| formula | symmetry | method | remark | result |
|---|---|---|---|---|
| half-Heusler CoTaSb | - | r2SCAN, from the Fermi surface | - | average plasma frequency 4.18 eV |
| praseodymium borate (PrBO3) | P-1 | hybrid DFT (HSE06) | 4f moments left out | total magnetic moment per atom 0.0 μB per atom |